Simulation summary

[PBEsol] Li2SnS3 (Cc): formation energy from the elements = -0.91 eV/atom
[PBEsol] Ti2V2GaS8(110) surface (Imm2, no. 44), 9.7 Å slab: vacuum work function = 5.16 eV
[HISS] NbSn5 (Pmma, no. 51), Ti substitutional on Nb (TiNb), 1 out of 4: mean density of states in a window of roughly ±0.4 eV centred on E_F = 0.344 states/eV per atom
[PET-OMat-S (machine-learned potential)] ScNbCo2(110) surface (P4/mmm, no. 123), 6.4 Å slab: surface formation energy = 1.57 J m⁻²
[PBEsol] Ti4Rh8Ni3Pd (I4/mmm, no. 139): volume per atom = 13.2 Å³/atom
[OFR2] Ba8Sr6Ir (R-3, no. 148), Rb substitutional on Ba (RbBa) (12-fold site), 1 out of 16: mean density of states in a window of roughly ±0.4 eV centred on E_F = 1.307 states/eV per atom
[r²SCAN] LaNiO3 (R-3c): formation energy from the elements = -2.54 eV/atom
[HSE06+BSE] HfSe2 (R-3m, no. 166), 2D slab, 1 ML: lowest direct exciton binding energy = 0.513 eV, lowest optically allowed excitonic transition energy = 1.652 eV
[MACE-MPA-0+D3(BJ) (machine-learned potential)] BiTaO4 (P-1): formation energy from the elements = -2.47 eV/atom
[WC] Cd3HgZn2S6 (P3m1, no. 156), Te substitutional on S (TeS) (site 5 of 6), 1 out of 18 (remark: doubtful: it includes the strain energy of another functional's geometry): substitutional energy = 0.72 eV
[PBEsol] Ga2AlAs3 (I-4m2, no. 119), Si substitutional on Ga (SiGa), -1.2% biaxial strain in the (001) plane, 1/10 doping: substitutional energy = 1.39 eV
[r²SCAN] BaSi2 (P4332, no. 212), La substitutional on Ba (LaBa), 1 out of 8: substitutional energy = 0.03 eV
[LDA] Ba2Ag2Cu2SeS3 (Cm, no. 8) (remark: doubtful: the cell and its end members may not have kept one structure): ΔE_mix vs. Cmme BaAgCuSe2 and Cmme BaAgCuS2 = 0.535 meV per atom
[HSE06] HgZn2O3 (Fdd2, no. 43) (remark: doubtful: it includes the strain energy of another functional's geometry): formation energy from the elements = -1.03 eV/atom
[PBEsol] Co4PdNi3 (C2/m, no. 12) (remark: without LO-TO splitting): highest phonon wavenumber at q = 0 (without LO–TO splitting) = 316 cm-1
[r²SCAN] NbWSi3C5 (P3m1, no. 156): mean density of states in a window of roughly ±0.4 eV centred on E_F = 0.281 states/eV per atom